Computed values

Calculations on a surface Mo atom (bonded to 10 Mo, and to O of the adsorbate; 0.2 Å above the adsorbate-free surface's top heavy atom; one of 2 alike) beside intact adsorbed Mo(CO)6 on adsorbate-free Mo(110) (coverage 0.89 per nm²) with RPBE ΔSCF on r2SCAN+rVV10 geometries (remark: its lab check passed, but had no case like this; partly dissociated, with a bond stretched by over 18%) yield a Mo 3d5/2 binding energy (referenced to the Fermi level, calibrated to one measured line) of 227.78 eV and a Mo 3d5/2 relative binding energy (substrate line set to zero) of -0.11 eV.